First-principles data

diffusion of the interstitial C along the coincidence interface of tetragonal MoSi2(110) with β-Si3N4(0001), lattices matched 3:1 by surface cells, in-plane rotation 29.9°, Si₃N₄ lattice strained to fit by 3.1% and 2.8% | RPBE (remark: the same calculation in r2SCAN missed its lab check; an idealized interface) | migration activation energy Ea,m parallel to [1̄11] 2.59 eV | migration barrier in the plane, perpendicular to [1̄11] 2.54 eV | excess migration barrier over bulk for the easiest direction 2.18 eV | migration barrier in the easiest direction minus the bulk's, plus the segregation energy -2.20 eV
AlAs, Mn(Al), most favourable atomic arrangement for each defect charge | r2SCAN (remark: not checked against measurements) | (0/1−) level relative to the valence band maximum 0.38 eV | pressure coefficient of the (0/-1) transition level relative to the valence band maximum 15 meV/GPa | pressure coefficient of EC − ε(0/-1) -35 meV/GPa
NiSi₂ (space group #225), Rh diffusion via vacancies, substitutional on the Si site, paired with V_Si | PBEsol on r²SCAN geometries (remark: not checked against measurements; a lower, disordered structure isn't counted; an upper bound; activation energies built on it missed their lab check) | migration energy for three-dimensional diffusion 1.56 eV | highest saddle-point energy for solute jumps, relative to the most stable solute–vacancy pair 0.53 eV
alpha-quartz SiO₂, Al(Si)-Hᵢ complex, net spin moment: 1 μB for charge +1, 0 μB for charge 0 | r2SCAN (remark: one charge would lose its carrier to a band; depends on the cell's size) | generalised configuration coordinate offset ΔQ between the +1 and 0 charge states 1.14 amu^½ Å | largest single-atom relaxation between charge states +1 and 0 0.11 Å
a 5-atom Bi cluster on Ag(111), lowest heaped or upright form | r²SCAN+rVV10 | shortest Bi-Bi internuclear distance in the cluster 3.01 Å | shortest bond length to surface Ag 2.86 Å | overall charge state of the cluster from Bader charge analysis 0.40 e | net Hirshfeld spin moment of the cluster 0.0 μB | adhesion energy from a single-point free-cluster reference at the supported geometry (positive if bound) 5.79 eV
GaSb (space group #216), Sb recoil, 144-atom simulation box at 0 K, individual trajectory at recoil energy 13.1 eV, 4 bonded Ga neighbours, impulse along [0.75 0.4 1] at 54° to the direction towards one of them, Sb atom 4.1 Å forward along the recoil axis and 1.4 Å off it | HSE06 on r²SCAN geometries (remark: not checked against measurements) | highest potential energy of any trajectory frame, referenced to the ideal crystal 12.38 eV
rhombohedral LaAlO₃, N(O), charge +3, C1 symmetry, local vibrational mode: the highest of 3 found about its light atoms | RPBE at r²SCAN's lattice (remark: its lab check passed, but had no case like this) | harmonic wavenumber 893 cm-1
amorphous SiO2 between TiN(001) electrodes with 1.7 more O per nm², N atom (bonded to 5 Ti at 2.04 to 2.11 Å; 2.1 Å from the defect's centre; 2.2 Å into the electrode from the electrode's outer plane) at a Ti vacancy (in the electrode's outer plane) in a stack | r²SCAN ΔSCF (remark: atoms' shifts narrowly missed their lab check; one small model of the interface) | N 1s core-electron binding energy (CEBE) from the Fermi level, with one-line calibration to experiment 396.66 eV | N 1s core-level shift relative to the mean binding energy inside the defect-free electrode -0.57 eV
Co(CH₂CHCH₂)(CO)₃/Si-terminated CoSi₂(111) with an I precoverage of 6.1 nm⁻², supercell area of 1.49 nm² | rev-vdW-DF2 (remark: the search may have missed a lower arrangement of the layer) | net atoms-in-molecules (AIM) charge of the adsorbate -0.03 e | ΔΦ (after minus before adsorption) 0.11 eV | ω_max of the adsorbate (harmonic) 3128 cm-1
one Ir atom filling a single Ru vacancy 4.2 Å beneath the Al/Ru-terminated (110) facet of RuAl | rev-vdW-DF2 (remark: this method missed its lab check on pure metals) | substitutional formation energy E_form (Ir supplied by solid iridium, Ru removed to solid ruthenium) -0.86 eV
4H-SiC (space group #186), Mg(Si)-N(C) complex, 4H polytype, charge 0, spin 1/2, on the hexagonal site of C and the quasi-cubic site of Si, about C1 symmetry, nucleus: C with 3 Si at 1.82 to 1.83 Å and 1 Mg at 2.08 Å, 3.4 Å from the atom with the most spin | DD-PBE0 on HSE06 geometries | A_iso(¹³C) 6.75 MHz | ¹³C anisotropic hyperfine parameter b (A∥ = a + 2b) 5.16 MHz | atomic spin population (Voronoi partitioning) 0.049 electrons
In-Ga-Zn oxide (amorphous, 2:3:1 metal atomic ratio), Ga atom (bonded to 5 O; to 4 O without the defect; 3.22 Å from the defect) at interstitial H (charge -1; as H on metal; nearest metals In at 1.8 Å, Ga at 1.9 Å, In at 2.5 Å, Zn at 2.6 Å and In at 3.2 Å) | r2SCAN (remark: not checked against measurements; a learned potential made the glass; usually not the lowest form at this charge; without the cell's charged background, about 0.2 eV higher per unit of positive charge; with the core hole its sign may differ) | initial-state gallium 1s core-electron binding energy minus its mean value in the film without defects 0.04 eV | initial-state gallium 1s core-electron binding energy minus that of the same atom without the defect -0.07 eV
excess K atom in non-crystalline Ta₃N₅, charge q = +1, average of all cells | RPA on r²SCAN's orbitals (remark: not checked against measurements; a learned potential made the glass; a lower path may be missing; the glass settles at the lowest site, which raises the barrier; from 1 of 2 cells) | correction to the r2SCAN barrier for migrating 10 Å from the lowest-energy site -0.02 eV
pristine W(110), ordered monolayer of the phosphonic acid C6H2F5O3P (R-PO(OH)2 → RPO3H* + ½ H2, R = pentafluorophenyl) | rev-vdW-DF2 (remark: this kind of calculation missed its lab check) | surface density that minimises the energy per adsorbed molecule (2.83, 3.54 and 4.04 compared) 4.04 molecules/nm²
Si–Si oxidation reaction between the HO₂⁻ anion and the SiF₃–SiH(SiH₃)₂ molecular cluster model of silicon in water, 3 further explicit waters, etchant at 1 mol/L, a second alternative to the lowest path found, multistep oxidation | PBE0-D3(BJ)/SMD//B3LYP-D4 (remark: this method missed its lab check; rough, as a constrained structure stands in for a saddle) | ΔG‡(25 °C, largest rise from reactants or any earlier minimum) 59.6 kJ mol⁻¹
ordered Hf₀.₅Zr₀.₅O₂ (space group #7), Al(Zr)-Si(Hf) complex, polar orthorhombic phase, Hf and Zr in alternate (001) planes, charge 0, spin 1/2, about C1 symmetry, nucleus: O with 1 Si at 1.86 Å, 1 Hf at 2.10 Å and 1 Zr at 2.25 Å, 2.23 Å from the atom with the most spin | r²SCAN on HSE06 geometries (remark: a lower, rearranged state exists; in a test radical the isotropic part was over 25% off the all-electron value) | isotropic hyperfine parameter a for ¹⁷O -59.2 MHz | ¹⁷O anisotropic hfi parameter (A∥ − a)/2 -42.7 MHz
HfO₂, O recoil, monoclinic (baddeleyite), β = 99° with a < b < c, 3-coordinated by Hf, N = 192, T = 0 K, recoil direction d = [1 -0.98 0.34], 17° from the direction to a bonded neighbour, 0.6 Å miss distance from the Hf atom 2.0 Å ahead | r²SCAN molecular dynamics | maximum displacement of the primary knock-on atom after a recoil of 35.7 eV 2.67 Å
Si(100)-2×1 with the dangling bond of every dimer atom saturated by one H, etch step (*Si)2(*SiH)Si• + NF3(g) → (*Si)2(*SiH)SiF + NF2(g) (the dangling bond taking F from NF3), cell area 1.18 nm² | HSE06-D3(BJ)//r²SCAN+rVV10 (remark: its k-points omit Γ, so the gap may be too wide) | calculated Eg of the thin slab before reaction, surface states included 1.48 eV | pre-reaction highest occupied energy level of the slab with respect to vacuum -5.30 eV | energy of the lowest unoccupied state of the initial slab, referenced to vacuum -3.82 eV | calculated gap between the highest occupied and lowest unoccupied levels of the thin slab at the TS, including surface states 1.32 eV | calculated E_LUMO − E_HOMO of the reacted thin slab (surface states counted, any gas product removed) 2.09 eV | E_HOMO − E_vac of the slab (after the step, any gaseous product desorbed) -5.70 eV
(111) surface of CaF₂, ligand transfer F* + HBr → Br* + HF, which hands Br to a top Ca atom (originally bonded to 7 F), 1.52 nm² supercell | ωB97M-V//r²SCAN+rVV10 (remark: r2SCAN+rVV10 missed its lab check on barriers; a barrierless path may exist; a higher saddle may lie on the way; the saddle covers only a later part of the step; the saddle covers only part of the step) | transition-state energy relative to the adsorbed products 0.38 eV
GaAs, Ga(As), net spin moment: 0 μB for charge 0, 1 μB for charge -1 | HSE06 (remark: the spin is unsure; from an extrapolated curve; such barriers missed their lab check, and real ones can be far lower) | classical electron capture barrier at charge 0 from the configuration coordinate diagram 0.07 eV
single copper adatom on copper (100) with tin on a quarter of the top-layer lattice sites | transition-state theory on PBEsol with r²SCAN+rVV10's prefactor (remark: not checked against measurements; the adatom is partly embedded, or the surface buckles under it; the added element's arrangement is assumed; the prefactor is assumed, and may be tenfold off) | kex per path, adatom ↔ surface atom (T = 25 °C) 5.5e+06 s⁻¹ | kex per path, adatom ↔ surface atom (T = 100 °C) 9e+07 s⁻¹ | kex per path, adatom ↔ surface atom (T = 250 °C) 2.2e+09 s⁻¹ | kex per path, adatom ↔ surface atom (T = 400 °C) 1.3e+10 s⁻¹
AlN(101̄0) surface with each top-layer Al capped by one OH and each top-layer N by one H, band of the antisymmetric N-C stretch of CH3 bonded to N (3 modes per cell) at the reacting site after the step O-H* + Hf(NMe2)4 → O-Hf(NMe2)3* + HNMe2, 0.9 nm² surface cell | r²SCAN+rVV10 (remark: the product may have lower forms) | mean internuclear distance r of the bonds taking part in the stretch 1.447 Å
In-Ga-Zn oxide (amorphous, 1:1:2 metal atomic ratio), defects: none | HSE06 ΔSCF on r²SCAN geometries (remark: such values missed their lab check; a learned potential made the glass) | change in the average core-level binding-energy difference O 1s minus In 3d from crystalline In₂O₃, maximum among 8 quenched samples 0.19 eV | sample-to-sample variation (1σ) of the shift in the average O 1s minus In 3d binding-energy separation for 8 quenched samples 0.05 eV | Δ(mean ΔBE O 1s − Zn 2p) vs crystalline ZnO, mean of 8 quenched samples -0.34 eV | change in the mean O 1s − Zn 2p binding-energy difference relative to crystalline ZnO, lowest of 8 quenched samples -0.49 eV | change in the average core-level binding-energy difference O 1s minus Zn 2p from crystalline ZnO, maximum among 8 quenched samples -0.28 eV | sample-to-sample variation (1σ) of the shift in the average O 1s minus Zn 2p binding-energy separation for 8 quenched samples 0.07 eV
Co2(CO)6(tBu-C≡C-H) on bare Ta(110), adsorbed as the whole molecule, 0.81 per square nanometre | r²SCAN+rVV10 (remark: this method missed its lab check; partly dissociated, with a bond stretched by over 18%; at best metastable, as a reacted form is lower in r2SCAN+rVV10) | adsorbate binding energy Eb (more negative = stronger binding) -12.23 eV